Simulation summary

## Pb2CdSSe2 in I4mm, (100) surface, 8.4 Å film
PBEsol results
E_surf: 0.28 J m⁻²

## monoclinic Ti3Ta2C4 in No. 12, (0 0 1) slab, 13.0 Å thick film
r²SCAN results
E_surf: 2.70 J m⁻²

## Mg5Hf3 in P4/mmm, (110) surface, 4.4 Å film
WC results
remark: doubtful: it includes the strain energy of another functional's geometry
E_surf: 1.27 J m⁻²

## orthorhombic Cd2STe in No. 31, (1 0 0) slab, 6.5 Å thick film
HSE06 results
E_surf: 0.30 J m⁻²

## monoclinic CsAuClF2 in No. 12, (0 1 0) slab, 9.8 Å thick film
SCAN+rVV10 results
remark: doubtful: it includes the strain energy of another functional's geometry
E_surf: 0.22 J m⁻²

## orthorhombic MgCu2SnSe4 in No. 31, (0 1 0) slab, 14.0 Å thick film
optB88-vdW results
remark: doubtful: it includes the strain energy of another functional's geometry
E_surf: 0.65 J m⁻²

## orthorhombic Ti2GeSi3 in No. 25, (1 1 0) slab, 9.0 Å thick film
PBEsol results
E_surf: 1.60 J m⁻²

## orthorhombic Ti3FeN in No. 63, (1 1 0) slab, 5.7 Å thick film
PBEsol results
E_surf: 2.44 J m⁻²

## Mg3Zn2 in Immm, (100) surface, 6.6 Å film
MS0 results
remark: doubtful: it includes the strain energy of another functional's geometry
E_surf: 0.88 J m⁻²

## In2GaP2As in I-4m2, (100) surface, 8.2 Å film
HSEsol results
remark: doubtful: it includes the strain energy of another functional's geometry
E_surf: 0.71 J m⁻²

## trigonal CdZn2S2Te in No. 156, (11-20) slab, 10.2 Å thick film
PBEsol+D3(BJ) results
remark: doubtful: it includes the strain energy of another functional's geometry
E_surf: 0.54 J m⁻²

## monoclinic BaPt2GeBi in No. 11, (1 0 0) slab, 4.8 Å thick film
r²SCAN results
E_surf: 0.58 J m⁻²

## CdZn2S3 in P31m, (10-10) surface, 11.7 Å film
Stillinger-Weber (force field) results
E_surf: 1.05 J m⁻²

## CaCu4Zn4 in I4/m, (101) surface, 7.6 Å film
WC results
remark: doubtful: it includes the strain energy of another functional's geometry
E_surf: 1.23 J m⁻²

## trigonal AuCu5Sn6 in No. 162, (11-20) slab, 7.2 Å thick film
BLYP results
remark: doubtful: it includes the strain energy of another functional's geometry
E_surf: 0.64 J m⁻²

## tetragonal Ir8Pd in No. 139, (1 0 0) slab, 8.1 Å thick film
PET-MAD-S 1.6 (machine-learned potential) results
E_surf: 2.96 J m⁻²